Calculations on the V_{Rh}⁰ defect (site 2 of 3) in Sr2Rh4BiSb3 [C222, orthorhombic] (periodic cell with 30 atoms) with HISS yield a DOS within ~0.4 eV of EF of 0.476 states/eV per atom. With r2SCAN+rVV10, we obtain for the Ni_{Au} defect in BaMg2Au2 [I4/mmm, tetragonal] (1 out of 10) a DOS within ~0.4 eV of EF of 0.494 states/eV per atom. Calculations on the Pd_{Cu} defect (6-fold site) in ScCu5 [P6/mmm, hexagonal] (10% Pd doping) with DFT (LDA) yield a DOS within ~0.4 eV of EF of 0.520 states/eV per atom. Calculations on a neutral Si vacancy (site 1 of 5) in Ge6Si5C [Pm] (72-atom cell) with GFN1-xTB (tight binding) (remark: doubtful: a label or description may not fit the structure that was computed) yield a DOS within ~0.4 eV of EF of 0.204 states/eV per atom.